Simulation summary

| formula | case | functional | remark | nuclear quadrupole interaction constant C_Q(¹¹⁵In) [MHz] |
|---|---|---|---|---|
| amorphous InGaZnO4 | In atom (bonded to 5 O; 3.99 Å from the defect) at interstitial H (charge -1; as a hydroxyl; nearest metals Zn at 2.4 Å, Zn at 2.5 Å, Zn at 2.6 Å, In at 2.6 Å and Ga at 2.8 Å) | HSE06 on r2SCAN geometries | such values missed their lab check, which had only other elements; a learned potential made the glass; it may ionize in a larger cell; metals trap two of the electrons, and in HSE06 such forms are almost never as stable as charge +1 | 115 |